Computed values

Task: estimate the DFT-PBEsol result for In2CN2O2 in P63/mmc.
Answer: lowest ω_opt(Γ) (< 0 if imaginary) 18.73 1/cm, ⟨ε_∞⟩ 4.854, isotropically averaged refractive index n(λ → ∞) 2.203 and extraordinary minus ordinary refractive index 0.472

Q: What does DFT-PBEsol give for YAgCuCd in F-43m?
A: The lowest ω_opt(Γ) (< 0 if imaginary) is 86.05 1/cm, the reflectance R at λ = 589 nm is 63.84 %, the real refractive index (589 nm) is 1.073, the Im(ñ) at 589 nm is 2.751, the real refractive index (193 nm) is 0.909 and the Im(ñ) at 193 nm is 1.964.